According to a learned potential, on a structure that the potential relaxed and DFT didn't, LiHgB3O6 [C2/m] has a volume by a learned potential, on a structure that it relaxed and DFT didn't of 13.59 Å³ per atom, a formation energy by a learned potential, on a structure that it relaxed and DFT didn't of -2.233 eV per atom and an energy above rivals by a learned potential, on a structure that it relaxed and DFT didn't of 84 meV per atom. According to r2SCAN, Ba3Sr2Ge3 [Fmm2, #42] has a root-mean-square Fermi velocity of 2.94 10⁵ m/s. According to vdW-DF-cx, Nb2CSb2 [R-3m, #166] has an energy of formation of -0.40 eV/atom. According to r2SCAN, YCuGe [P63/mmc, #194] has a volume of 19.1 Å³/atom. At the HSE06 level, B2S3 [P-6c2, #188] shows a calculated least direct gap of 2.77 eV. According to r2SCAN, LiNbWO6 [R3] (remark: without LO-TO splitting) has a top optical phonon of 977 cm-1. According to r2SCAN+rVV10, KNa2CuO2 [I4mm, #107] has a volume of 16.5 Å³/atom. At the r2SCAN+rVV10 level, Li4Sr3Si2N6 [C2/m] shows a net moment of 0.00 μB/atom. At the r2SCAN+rVV10 level, Au2(SO4)3 [P-1, #2] shows a net moment of 0.00 μB/atom. At the PBEsol level, La3PbN [Pm-3m, #221] shows a density of 8.16 g/cm³ and a states at Fermi level of 0.64 per eV per atom. At the r2SCAN level, Cs2TlAsO3 [R3m] shows an electron mass in the lightest direction of 0.52 mₑ, an electron mass in the heaviest direction of 0.70 mₑ, a density-of-states mass of the electrons of 0.91 mₑ, an electrons' distance to the next band at their edge of 0.00 eV, an electrons' least distance to the next band, among the states near their edge of 0.00 eV and a hole mass in the lightest direction of 0.49 mₑ. At the r2SCAN level, NaB2AsO6 [Fdd2, #43] shows an energy of formation of -2.01 eV/atom.